First-principles data

* chalcopyrite zinc tin phosphide (space group I-42d), uniaxially strained by +3% along [110]: DFT-HSE06 computed VBM–CBM gap 1.5 eV [measured: unstrained ZnSnP2 (chalcopyrite, I-42d): band gap = 1.45 eV]